Computed values

Q: What does transition-state theory on rev-vdW-DF2//r²SCAN+rVV10 give for the reaction RuCp2 → C10H9Ru* + H* (by C-H scission; RuCp2 = bis(cyclopentadienyl)ruthenium) on TiN(111), with a full layer of O in the places of the next N, and H on one O in three (0.93 nm² cell, gas at 10 Pa) (remark: this method missed its lab check on sticking probabilities; a structure isn't fully relaxed; the product can fall back, so it assumes a further step that takes 1 s; with estimated vibrations)?
A: The lg(r_net / s⁻¹) per site, competing pathways excluded, T = 150 °C is -30.3, the lg(r_net / s⁻¹) per site, competing pathways excluded, T = 250 °C is -24.5, the lg(r_net / s⁻¹) per site, competing pathways excluded, T = 350 °C is -21.5 and the lg(r_net / s⁻¹) per site, competing pathways excluded, T = 450 °C is -20.3.

Task: estimate the optB88-vdW//r²SCAN+rVV10 result for the reaction O-H* + PH2(tBu) → O-PH(tBu)* + H2 (PH2(tBu) = (tert-butyl)phosphine) on amorphous Al2O3 with 7.2 OH per nm² (1.11 nm² cell) (remark: r2SCAN+rVV10 missed its lab check on barriers; a lower path may exist; one patch of a glass that a learned potential made; the slab has a lower form).
Answer: activation energy from the adsorbed state 2.53 eV and apparent activation energy relative to the separated reactants 1.51 eV

Q: What does DD-PBE0 on HSE06 geometries give for a molybdenum interstitial defect (Moᵢ) in monoclinic HfO₂ (charge -1, spin 1/2, about C1 symmetry, nucleus: O with 4 Hf at 2.12 to 2.33 Å and 1 Mo at 2.36 Å, 2.36 Å from the atom with the most spin)?
A: The Fermi contact hyperfine coupling a_iso of ¹⁷O is -14.4 MHz, the uniaxial hyperfine constant b of the oxygen-17 nucleus (A∥ = a + 2b) is 1.06 MHz, the ¹⁷O quadrupolar coupling constant C_Q is -1.53 MHz and the integrated spin magnetization in the atom's Voronoi volume is 0.029 electrons.

Q: What does PBE0-D3(BJ) on r²SCAN+rVV10 geometries give for one He atom in phosphosilicate glass with one P to eight Si (modelled as Si32P4O74) (at one cell's bottleneck, in a ring of 5 Si, 1 P and 6 O atoms, centred 2.12 Å from the nearest atom of the undisturbed glass, closest contact He to O 2.33 Å) (remark: not checked against measurements; the glass is a bond-switching model)?
A: The energy barrier for permeation from the gas phase to the highest saddle point on the most favourable path through the glass is 0.31 eV and the diffusion barrier (highest point on the lowest-barrier path through the glass, relative to the lowest-energy site) is 0.36 eV.

Q: What does r²SCAN ΔSCF give for a Ti atom (bonded to 3 N at 2.06 to 2.08 Å and 3 O at 2.12 to 2.33 Å; in the electrode's outer plane that the polarization points away from) in a stack of orthorhombic Hf₀.₅Zr₀.₅O₂ capacitor with TiN(111) electrodes and an excess of 5.6 oxygen atoms per nm² (remark: atoms' shifts narrowly missed their lab check; one small model of the interface; the oxide has a head-to-head domain wall)?
A: The titanium 2p3/2 photoelectron binding energy E_b below the Fermi level, calibrated to one experimental reference line is 455.11 eV and the Ti 2p chemical shift from the mean binding energy in the electrode interior is -0.04 eV.

Q: What does r²SCAN+rVV10 give for the etch step (*O)2SiF2 + H2O(g) + H2O(g) → (*O)SiF2(OH) + *OH + H2O(g) (H2O breaking the Si-O back bond, with a second H2O as the proton's relay; once the site has reacted with 1 HF) on α-cristobalite SiO2(101) with 4.9 single silanols per nm² (1.63 nm² cell)?
A: The ZPE correction to the coadsorption energy of both molecules before reaction is 0.22 eV and the ZPE correction to the reaction energy (separated reactants → separated products) is 0.09 eV.

Task: estimate the harmonic transition-state theory on optB88-vdW//rev-vdW-DF2 result for the elementary step TiI₄* + AlI₃* → AlI₄* + TiI₃* on Al-terminated Al₃Ti(110) (remark: the same calculation in rev-vdW-DF2 missed its lab check on barriers; a pose with a barely broken bond is lower; the program warned about an electronic state; close to its periodic image, so may depend on the cell's size; only an estimate, as no saddle converged; further bonds break past the saddle).
Answer: log10 of the reverse rate constant in s⁻¹ at 300 °C, per site at unit coverages 8.1

Task: estimate the HSE06 at r²SCAN's lattice result for a defect pair of carbon incorporated on the oxygen sublattice and an oxygen vacancy (C_O–V_O) in β-Ga₂O₃ (charge +2, at a 3-fold site of O and a 4-fold site of O, C1 symmetry) (remark: the structure may be metastable in r2SCAN).
Answer: carbon–oxygen bond distance in the defect center 1.545 Å

Q: What does r²SCAN+rVV10 give for SnS-structured monolayer GeSe (in a form with the polar displacement along the diagonal, on its own relaxed lattice) (remark: not checked against measurements; the gap closes away from the polar form, so it's sensitive to the k-mesh)?
A: The relative energy E_rel with the polar configuration as reference is 77.25 meV per 4-atom cell.

Task: estimate the transition-state theory on r²SCAN+rVV10 result for bis(ethylcyclopentadienyl)ruthenium adsorbed on a full inhibitor layer of ethanol (bound by EtOH + OH* → C2H5O* + H2O; 4.7 per nm²), less one molecule per cell, on amorphous Ta2O5 with 4.7 OH per nm² (1.27 nm² cell, gas at 10 Pa) (remark: not checked against measurements; one patch of a glass that a learned potential made; the slab has a lower form; with estimated vibrations).
Answer: base-10 logarithm of the equilibrium fractional coverage of the intact adsorbate at 250 °C, without reactions -6.9

Q: What does transition-state theory on rev-vdW-DF2//r²SCAN+rVV10 give for the reaction O-H* + WF6 → O-WF5* + HF (first ligand exchange) on a-InGaZnO₄ with 6.9 OH/nm² (1.16 nm² cell) (remark: r2SCAN+rVV10 missed its lab check on barriers; a lower path may exist; one patch of a glass that a learned potential made; other bonds change too; the products lie above the transition state)?
A: The log10[k(100 °C)/s⁻¹], starting from the adsorbed state is 9.2, the log10[k(200 °C)/s⁻¹], starting from the adsorbed state is 10.0, the log10[k(300 °C)/s⁻¹], starting from the adsorbed state is 10.5 and the log10[k(400 °C)/s⁻¹], starting from the adsorbed state is 10.9.

Q: What does PBEsol + Boltzmann transport with electron-phonon scattering give for Cu₂LiSi [No. 225] (remark: the same calculation in r2SCAN missed its lab check)?
A: The ρ_ph(295 K) is 5.13 micro-ohm cm and the electron mean free path λ at 295 K, from the ρλ product and the phonon-limited resistivity is 17.6 nm.

Q: What does r²SCAN + Boltzmann transport give for Ag₂AlLi [No. 225] (remark: this method missed its lab check)?
A: The ρ_ph(295 K) is 4.72 micro-ohm cm, the ρ_ph(373 K) is 6.11 micro-ohm cm and the ρ_ph(673 K) is 11.3 micro-ohm cm.

Q: What does r²SCAN-D4//ωB97X-D3(BJ) give for gaseous MoO(OH) (name: hydroxooxomolybdenum) (remark: not checked against measurements)?
A: The vertical IE is 8.17 eV, the ionization energy (adiabatic) is 8.07 eV, the vertical electron affinity (VEA) is 0.69 eV, the adiabatic electron affinity E_ea is 0.77 eV and the anion VDE is 0.77 eV.

Q: What does r²SCAN+rVV10 give for the reaction Si-C + H2 → Si-H + H-C of one molecule with one Si-C bond in a-SiBCN containing 8 at.% H (Si₂₈B₂₄N₅₄C₈H₁₀ cell) (at one 1.77 Å bond picked for a low transition state and for a low product, with the attacked Si bonded to 2 N and 1 C, and the leaving C to 1 B and 2 Si at angles of 110° and 117° to the bond) (remark: this method missed its lab check on reaction energies; the glass is a bond-switching model; other bonds change too; this glass's gap and easiest reactions may be those of defects; the attacked bond doesn't fully break)?
A: The ΔE_rxn (vs. free molecule + empty glass, negative = favourable) is -2.02 eV.

Q: What does optB88-vdW//rev-vdW-DF2 give for H atom transfer from adsorbed CH₂CH to the Si-terminated NiSi₂(111) surface, leaving CH₂C* (remark: not checked against measurements)?
A: The reaction energy for separately adsorbed reactants and products is 0.59 eV.